DFT results

LDA gives P3SiZr2 (P-4m2) (remark: doubtful: it includes the strain energy of another functional's geometry) a ΔEf of -1.04 eV/atom.
PET-OMat-S (machine-learned potential) predicts that S2Se2SnZn2 (C2) has a ΔEf of -0.57 eV/atom.